PBE predicts that a (010) slab of ordered Ba0.5Sr0.5Mg [Cm] (film 8.1 angstroms in thickness) has a surface formation energy of 0.5 J/m2.

r2SCAN gives Cl6KRbTi [F-43m] (remark: doubtful: the cell and its end members may not have kept one structure) a ΔE_mix vs. Fm-3m K2TiCl6 and Fm-3m Rb2TiCl6 of 1.034 meV/atom.

PBE predicts that a (10-10) film of CuScSi (thickness ≈ 11 Å, indices referred to the ordered cell, Mg substituted for the outermost Sc) has a DOS within ~0.2 eV of EF of 0.449 states/eV per atom.

r2SCAN predicts that Mg substituting for Al (site 1 of 2) in InAlP2 [P3m1] (1 in 8) has a calculated max. energy gap near EF of 1.867 eV and a calculated occupied-unoccupied gap of 0.000 eV. As measured, Al0.5In0.5P (alloy, F-43m) has a smallest direct gap of 2.61 eV (film, 6e+17 carriers per cm³, p-type cladding layer in laser structure, photoreflectance).

LDA predicts that a (100) slab of Ga2InP3 [I-4m2] (film 7.9 angstroms in thickness) (remark: doubtful: it includes the strain energy of another functional's geometry) has a surface formation energy of 0.9 J/m2.

SevenNet-l3i5 (machine-learned potential) gives the (11-20) surface of hexagonal La2O2S [P-3m1] (8.0 Å film) a surface formation energy of 0.8 J/m2.

PET-OMat-S (machine-learned potential) predicts that Al3AsIn3PSb4 [Cm] has a polycrystalline shear modulus in the Voigt-Reuss-Hill approximation of 22.80 GPa, a Hill-averaged Young's modulus of 58.60 GPa, a maximum phonon frequency at Γ (simulation cell) of 331.4 1/cm and a ΔE_mix vs. Cm In3Al3As2Sb4 and Cm In3Al3P2Sb4 of 0.159 meV/atom.

WC predicts that a (11-20) slab of Al3NiPt [P3m1] (film 6.2 angstroms in thickness) (remark: doubtful: it includes the strain energy of another functional's geometry) has a surface formation energy of 1.8 J/m2.

PBEsol gives a (100) slab of ordered Zr0.5Ti0.5O2 [Pmn2_1] (film 5.8 angstroms in thickness) a surface formation energy of 0.4 J/m2.

PBE+D3(BJ) predicts that ordered W0.75Mo0.25Se2 [Pmm2] has a cell length a of 3.280 Å, a cell parameter along the b axis of 12.77 Å and a c lattice constant of 5.682 Å.

PBEsol gives MgO6Sn2Zn [R3] a cell length a of 5.290 Å, a c lattice constant of 14.09 Å, a density of 6.172 g/cm^3, an average nearest-neighbor distance ⟨dNN⟩ of 2.035 Å and an average distance between Sn and its 6 nearest neighbours of 2.086 Å.

PBE gives a (100) slab of C54-Si2Ti (film 6.0 angstroms in thickness) (remark: doubtful: it includes the strain energy of another functional's geometry) a surface formation energy of 2.1 J/m2.

MEAM (force field) gives a (110) slab of Ti [Fm-3m] (film 5.7 angstroms in thickness) a surface formation energy of 2.3 J/m2. As measured, Ti (phase not stated) has a mean surface energy of 1.69 J/m² (at the melting point).

r2SCAN+D3(BJ) predicts that ordered MoSe0.5Te1.5 [Pm] has a cell length a of 6.244 Å, a cell parameter along the b axis of 3.436 Å, a c lattice constant of 13.65 Å and a conventional-cell β of 90.15 °.

r2SCAN predicts that a (110) slab of PbZn [Pm-3m] (film 7.8 angstroms in thickness) (remark: doubtful: it includes the strain energy of another functional's geometry) has a surface formation energy of 0.4 J/m2.

LDA predicts that the (11-20) surface of ZrMoN2 [P-6m2] (8.8 Å film) (remark: doubtful: it includes the strain energy of another functional's geometry) has a surface formation energy of 2.6 J/m2.

PBEsol predicts that K2NiF4 [Fmmm] has a maximum site-projected spin moment of 1.572 μB. As measured, K2NiF4 (K2NiF4 type, I4/mmm) has an ordered moment of 2 μB (for Ni).

PBEsol gives a (100) film of As2Co2Th (thickness t ≈ 8 Å (ordered-cell indices)) a magnetization M of 0.1 μ_B/atom.

PET-MAD-S 1.6 (machine-learned potential) predicts that a neutral vacant As site in AsIn3Sb2 [Cm] ((001) biaxial strain ε = +2.25%, 30-atom cell, relative to the pure elements) has a defect formation energy of 2.5 eV.

r2SCAN+rVV10 gives SeS2 [C2] a polycrystalline shear modulus in the Voigt-Reuss-Hill approximation of 8.97 GPa, a Hill-averaged Young's modulus of 23.05 GPa and a Poisson's ratio (Hill) of 0.285.

PBEsol predicts that the (100) surface of WP2 [C2/m] (11.1 Å film) has an average nearest-neighbor distance ⟨dNN⟩ of 2.401 Å, a distance between the top and bottom atomic planes of the slab of 9.402 Å and a minimum interatomic distance of 2.232 Å.

vdW-DF-cx gives the (001) surface of Ni3Al4 [C2/m] (4.5 Å film) a surface formation energy of 1.9 J/m2.

PBE gives the (010) surface of Mg3CdO4 [C2/m] (4.6 Å film) an EA of 4.1 eV.

r2SCAN+rVV10 predicts that wurtzite CdS [P63mc] has a formation energy per atom of -0.8 eV atom⁻¹. As measured, it has a formation enthalpy of -162 kJ/mol (α (hexagonal), 298 K).